Crystal & Space group & System & Method & Result \\
\hline
MgGa$_2$Se$_2$Te$_2$ & P1, triclinic & - & PBEsol & frequency of the lowest Γ-point optical mode (negative values denote imaginary frequencies) 61.98 cm^-1; ⟨ε$_∞$⟩ 8.130; direction-averaged n(0) 2.851 \\
ordered Mo$_{0.5}$W$_{0.5}$Si$_2$ & Cmmm, orthorhombic & on the lattice of MoWGe4 & HSE06 & frequency of the lowest Γ-point optical mode (negative values denote imaginary frequencies) 144.0 cm^-1 \\
HgI2 & Cmc21 & at 2 GPa & r2SCAN+D3(BJ) & frequency of the lowest Γ-point optical mode (negative values denote imaginary frequencies) 13.59 cm^-1 \\
CsOsF$_6$ & R-3m, rhombohedral & - & SOGGA & frequency of the lowest Γ-point optical mode (negative values denote imaginary frequencies) -25.51 cm^-1 \\
In$_2$S$_3$ & C2/m, monoclinic & on the lattice of Sn2S3 & r2SCAN+rVV10 & frequency of the lowest Γ-point optical mode (negative values denote imaginary frequencies) -93.17 cm^-1 \\
MgMo$_4$AlC$_2$ & P-6m2, hexagonal & - & MACE-MPA-0 (machine-learned potential) & frequency of the lowest Γ-point optical mode (negative values denote imaginary frequencies) 61.69 cm^-1 \\
AlB2-type ZrB$_2$ & P6/mmm, hexagonal & - & LDA & frequency of the lowest Γ-point optical mode (negative values denote imaginary frequencies) 466.9 cm^-1 \\
ordered Ca$_{0.25}$Sr$_{0.75}$S & P4/mmm, tetragonal & - & PET-OMat-S (machine-learned potential) & frequency of the lowest Γ-point optical mode (negative values denote imaginary frequencies) 63.21 cm^-1; direction-averaged lattice contribution to the thermal conductivity at 300 K 7.006 W/m-K; κ$_L$ (⊥ c, 300 K) 7.388 W/m-K; lattice thermal conductivity κ$_L$ along c at 300 K 6.242 W/m-K; isotopically pure lattice thermal conductivity κ$_{pure}$ at 300 K, averaged over x, y and z 7.052 W/m-K \\
B$_3$Al$_2$P$_4$As & R3m, rhombohedral & - & r²SCAN & frequency of the lowest Γ-point optical mode (negative values denote imaginary frequencies) 67.64 cm^-1; direction-averaged lattice contribution to the thermal conductivity at 300 K 35.32 W/m-K; κ$_L$ (⊥ c, 300 K) 46.38 W/m-K; isotopically pure lattice thermal conductivity κ$_{pure}$ at 300 K, averaged over x, y and z 36.13 W/m-K \\
ScGe & Cmcm, orthorhombic & -0.8% biaxial strain in the (001) plane & PET-MAD-S 1.6 (machine-learned potential) & frequency of the lowest Γ-point optical mode (negative values denote imaginary frequencies) 105.0 cm^-1 \\
Y$_2$ScCu & P4mm, tetragonal & - & PET-OMat-S (machine-learned potential) & frequency of the lowest Γ-point optical mode (negative values denote imaginary frequencies) 91.28 cm^-1 \\
BaSnO3 & C2/m & on the lattice of PbSnO3 & rVV10 & frequency of the lowest Γ-point optical mode (negative values denote imaginary frequencies) 56.48 cm^-1 \\